With r2SCAN ΔSCF, we obtain for the vacancy–hydrogen complex ($\mathrm{v_{Cd}}$–$\mathrm{H_{i}}$) in sphalerite-type CdTe (charge -1, atom: Te with 3 Cd at 2.78 to 2.79 Å, 2.6 Å from the defect) (remark: such values missed their lab check, which had only other elements) a Te 3d binding energy shift with respect to the pristine bulk of -0.70 eV, a Te 3d initial-state CLS vs. defect-free bulk of -0.72 eV and a final-state term of the Te 3d CLS (referenced to the defect-free bulk) of 0.02 eV.